Calculated properties

## single Ti atom adsorbed on W(110)
RPBE results
remark: the same calculation in r2SCAN+rVV10 missed its lab check on barriers
lowest hopping diffusion barrier: 0.472 eV

## single Mo adatom on Cu(100) with Pt in a quarter of its top layer
r2SCAN+rVV10 results
remark: not checked against measurements; functionals disagree on its spin; the added element's arrangement is assumed
lowest hopping diffusion barrier: 0.519 eV
exchange diffusion barrier with a surface atom: 0.785 eV

## individual Mo ad-atom on Mo(110) whose topmost layer has one in four atoms replaced by Ru
RPBE results
remark: not checked against measurements; the added element's arrangement is assumed
lowest hopping diffusion barrier: 0.841 eV

## a single Rh adatom on two layers of pseudomorphic Rh on Ru(0001)
RPBE results
remark: not checked against measurements; the program warned about an electronic state; functionals disagree on its spin; the added element's arrangement is assumed
lowest hopping diffusion barrier: 0.252 eV

## isolated Mo adatom on 2 ML of pseudomorphic Rh on Ir(111)
RPBE results
remark: not checked against measurements; the added element's arrangement is assumed
lowest hopping diffusion barrier: 0.486 eV

## individual cobalt atom adsorbed on Si(111) whose outermost atoms are each terminated by one fluorine atom
PBEsol results
remark: the same calculation in r2SCAN+rVV10 missed its lab check on barriers; the adatom is metastable, as it's lower once it enters or rearranges the surface; it may sink or react before it hops; it lies within the top layers, so is no ordinary adatom; an idealized termination
lowest hopping diffusion barrier: 1.550 eV

## single cobalt adatom on cobalt (0001) with a quarter-monolayer sulfur coverage
r2SCAN+rVV10 results
remark: not checked against measurements; the added element's arrangement is assumed
lowest hopping diffusion barrier: 0.460 eV

## single Co atom adsorbed on Au(111)
RPBE results
remark: the same calculation in r2SCAN+rVV10 missed its lab check on barriers
lowest hopping diffusion barrier: 0.081 eV

## Mo/Ta(110) (single adatom, 3% biaxial compression)
r2SCAN+rVV10 results
remark: not checked against measurements
lowest hopping diffusion barrier: 0.571 eV

## adsorbed Zn monomer on clean θ-TaN(0001) (Ta-terminated)
RPBE results
remark: the same calculation in r2SCAN+rVV10 missed its lab check on barriers
lowest hopping diffusion barrier: 0.207 eV